Calculated properties

With an optimally tuned hybrid (PBE-based, with a spin-orbit correction), we obtain for VCu₁₂As₃S₁₆ (R3c) a calculated difference between the minimum direct gap and the fundamental gap with the optimally tuned hybrid functional of 0.00 eV.
With RPBE, we obtain for the (100) SnSc₃B surface (Pm-3m) (remark: on the Sc2B side of (100), C next to Sc, H to B and Sc) a dissociative adsorption barrier of gas-phase CH₄ (RPBE) of 0.783 eV, a transition-state energy E_TS for dissociative adsorption of CH₄ with the RPBE functional of 0.78 eV and a final-state energy E_FS for CH₄ dissociation (adjacent fragments, RPBE) of -0.60 eV.
With PBEsol, we obtain for the (010) In₂CuCa surface (Cmcm) an E_surf of 0.74 J/m2.
With r2SCAN, we obtain for Co₄Fe₅ (I4/mmm) a volume per atom of 11.5 Å³ per atom.
With r2SCAN+rVV10, we obtain for HfTaB3 (Cmcm) a shear modulus G of 211 GPa and an E-modulus of 499 GPa.
Calculations on CuPtS2 (C2/m) with r2SCAN yield a crystallographic density D_x of 7.55 g/cm^3, a formation energy ΔE_cp relative to the most competing phases of 159 meV/atom and a cohesive energy E_c of 4.13 eV/atom.
With r2SCAN, we obtain for the (-111) surface of Sr7CaCr8O32 (P1) (no spin) an E_surf of 0.37 J/m2.
Calculations on TiCa₂O₄ (Pbam) with G₀W₀@r2SCAN yield a calculated E_g^G₀W₀ of 4.87 eV.
With HSEsol, we obtain for ZnBeGe₂Sb₄ (I-42m) a volume per atom of 26.1 Å³ per atom.
With r2SCAN, we obtain for the (110) CuNd₂Ge₃ surface (Fmmm) a work function Φ of 3.73 eV.
With r2SCAN, we obtain for Pb₄Mn₄Ce₃ (Immm) (remark: the magnetic order is undecided) a max. atomic moment of 4.07 Bohr magnetons, a magnetization of 0.05 T and an unsigned degree of spin polarisation at E_F of 7 %.
Calculations on Cd₈RuGe₇P₁₆ (I-4) with r2SCANh yield a calculated E_gap of 0.95 eV.
With r2SCAN, we obtain for A-site-ordered perovskite V₄Cu₃YO₁₂ a max. atomic moment of 0.86 Bohr magnetons, a magnetization of 0.12 T and an unsigned degree of spin polarisation at E_F of 100 %.
Experimentally, SbAsS3 (getchellite, P21/c) has a density of 3.92 g/cm³. With r2SCAN+rVV10, we obtain for SbAsS₃ (Pnma) a crystallographic density D_x of 4.10 g/cm^3, a formation energy ΔE_cp relative to the most competing phases of 51 meV/atom and a cohesive energy E_c of 3.21 eV/atom.
With r2SCAN with independent particles and HSE06's gap, at long wavelengths, we obtain for PdNd₂O₄ (Cmce) (gap: HSE06, wavelength: 589, thickness: 500) a n(0) (IPA) of 2.42 and an IPA birefringence Δn(0) in the static limit of 0.504.
Calculations on CdSiSb₂ (I-42d) with HSEsol yield a ΔH_f of 0.02 eV/atom.